First-principles data

We ran RPBE//r²SCAN+rVV10 on the reaction O-SiH(NMe2)2* + Me2NNH2 → O-SiH(NMe2)(NHNMe2)* + HNMe2 (co-reactant's ligand exchange; following O-H* + SiH(NMe2)3 → O-SiH(NMe2)2* + HNMe2; the grafted Si is bonded to one O of the surface) on (101)-oriented alpha-cristobalite SiO2 with a silanol number of 4.9 OH/nm2 (all single silanols) (1.63 nm² supercell) (remark: r2SCAN+rVV10 missed its lab check on barriers; a higher saddle may lie on the way) and found that its activation barrier (largest rise from a minimum to a saddle) is 1.43 eV, its transition-state energy (relative to the separated reactants) is 1.10 eV and its reverse barrier (largest rise from a minimum to a saddle) is 1.04 eV.

When the reaction CH2* → CH* + H* (decomposition of an adsorbed fragment; the group's H moves to a surface Ge atom that is bonded to its site) bridging neighbouring atoms of two dimers in one row (Si and Si) on otherwise clean Si0.5Ge0.5(001)(2×1) of an unrelaxed epilayer lattice-locked to silicon, −2.0% biaxial strain (2.36 nm² surface cell) is calculated with HSE06-D3(BJ)//r²SCAN+rVV10 (remark: r2SCAN+rVV10 missed its lab check on barriers; a state with two lone dangling bonds may have a lower, spin-polarized form; one random arrangement of the alloy; other bonds change too; the path was followed in a higher electronic state), the activation barrier is 2.49 eV.

We ran HSE06-D3(BJ)//r²SCAN+rVV10 on the reaction GaCH3(g) + H* → GaH(CH3)* (insertion in a surface bond) at a surface Si atom on H-passivated Si(111) (1.15 nm² surface cell) (remark: not checked against measurements) and found that its activation barrier (from the adsorbed state) is 0.61 eV, its transition-state energy (relative to the separated reactants) is 0.15 eV, its reverse barrier is 1.51 eV and its overall barrier (largest rise from any state to a later one) is 0.61 eV.

When the etch step (*N)2(*NH)Si(OCH3) + HF(g) → (*N)2SiF(OCH3)···*NH2 (HF adding across the Si-N back bond (to *NH)) on β-Si3N4(0001) with 6.0 NH2 and 6.0 NH per nm² (1.50 nm² cell) is calculated with HSE06-D3(BJ)//r²SCAN+rVV10 (remark: r2SCAN+rVV10 missed its lab check on barriers), the activation barrier (from the adsorbed state) is 1.55 eV.

When the etch step (*Ge)2(*GeH)Ge• + Br2(g) → (*Ge)2(*GeH)GeBr + Br(g) (the dangling bond taking Br from Br2) on Ge(100)-(2×1), with one H on each dimer atom (1.28 nm² cell) is calculated with r²SCAN+rVV10 (remark: this method missed its lab check on barriers; no saddle was found; semilocal DFT tends to lower or remove radicals' barriers), the activation barrier (from the start of the path) is 0.00 eV.